rhombohedral Y3Sc3Al2N8 (#160), uniaxially strained by -0.75% along [1-100] by HSE -> calculated band gap E_g 1.05 eV
trigonal ScInN2 (#156), uniaxially strained by -1.2% along [0001] by WC -> calculated band gap E_g 0.97 eV
triclinic C10H7N3 (#2), ε_biax = +2.4% in the (010) plane by rVV10 -> calculated band gap E_g 2.14 eV
cubic Fe3Zn (#225) by HSE -> calculated band gap E_g 0.00 eV
hexagonal LaCeCu2Ge2 (#187), in the unit cell of LaCeCu2Si2 by GGA-PBEsol -> calculated band gap E_g 0.00 eV
cubic NaH (#225) by GGA-PBEsol -> calculated band gap E_g 3.60 eV
MnAuZn6 (P4/mmm), spins ferromagnetic by MS0 -> calculated band gap E_g 0.00 eV
YSc3AlN5 (Imm2) by HSE -> calculated band gap E_g 1.29 eV
orthorhombic Lu4AsTe3 (#65), at 1.5 gigapascals by r²SCAN -> calculated band gap E_g 0.00 eV
orthorhombic ZnSiO3 (#72), uniaxially strained by -2% along [001] by DFT-LDA -> calculated band gap E_g 3.45 eV
monoclinic Mg5S3Se2 (#8) by rSCAN -> calculated band gap E_g 3.47 eV
tetragonal AgPtCuAl5 (#99) by HSE -> calculated band gap E_g 0.00 eV
L12 TiIr3, at 6 gigapascals by HISS -> calculated band gap E_g 0.00 eV
VPt3 (P63/mmc), spins alternating (0001) planes by HSE -> calculated band gap E_g 0.00 eV
trigonal Cu2AuTe6 (#162), in the unit cell of Pd2AuTe6 by OFR2 -> calculated band gap E_g 0.00 eV
orthorhombic Cu2BiScSe4 (#25) by HSE -> calculated band gap E_g 1.17 eV